r²SCAN+rVV10 run on Rb2LuScS4 (P-3m1), at 300 K finished: third-order force as a percentage of the second-order force for classical thermal displacements = 19, four-phonon share of heat-carrying phonon scattering in per cent = 8, 100 × κC/(κP + κC) = 2
r²SCAN+rVV10 and HSE06 run on NbP2S6 (P1, no. 1) finished: peak electromechanical coupling k² of the shear thickness mode = 3.2 %, maximum e31,f of a clamped film = 0.47 C m⁻², highest piezoelectric harvester figure of merit = 1.5 GPa
r²SCAN run on Rb2Cu(H2P2O7)2·2H2O (P-1) finished: maximum phonon wavenumber = 3624 1/cm, ωLO,max at Γ = 3624 1/cm, phonon band center = 763 1/cm, Debye temperature from the first moment of the phonon density of states = 1464 K, widest phononic band gap = 865 1/cm, phonon zero-point energy EZP = 141.9 meV atom⁻¹
r²SCAN run on SrP3 (C2/m, no. 12), at 300 K finished: lattice thermal conductivity = 2.8 W/(m·K), isotopically pure lattice thermal conductivity = 2.8 W/(m·K), lattice thermal conductivity including grain-boundary scattering (100 nm grains) = 1.9 W/(m·K), thermal diffusivity due to phonons = 1.7 mm²/s, isochoric heat capacity per unit volume = 1.63 MJ/(m³ K), heat-capacity-weighted anharmonic linewidth (% of frequency) = 1.4
r²SCAN run on Sr3CaO4 (Cmmm, no. 65) finished: mean vibrational wavenumber of the Sr sublattice = 151 1/cm, mean vibrational wavenumber of the Ca sublattice = 202 1/cm, mean vibrational wavenumber of the O sublattice = 308 1/cm
HSE06 with spin–orbit coupling run on CaZn2As2 (P-3m1, no. 164) finished: σaa/τ at zero doping and T = 600 K = 8.4e-05 ×10¹⁸ per Ω m s, σaa/τ at zero doping and T = 900 K = 0.0079 ×10¹⁸ per Ω m s, σcc/τ at zero doping and T = 600 K = 2.9e-05 ×10¹⁸ per Ω m s, σcc/τ at zero doping and T = 900 K = 0.0028 ×10¹⁸ per Ω m s
HSE06 run on pyrochlore lutetium stannate finished: high-frequency relative permittivity = 3.86, index of refraction = 1.97, linear birefringence = 0.000, below-gap reflectance = 0.106, clamped-ion polarisability = 15.9 Å³ per formula unit
r²SCAN run on La8O8Te3Se (P4/mmm, no. 123), at 300 K finished: lattice thermal conductivity κL of an individual 100 nm crystallite along the a axis = 6.4 W/(m·K), b-axis lattice thermal conductivity of a single 100 nm grain = 6.4 W/(m·K), c-axis lattice thermal conductivity of a single 100 nm grain = 1.4 W/(m·K)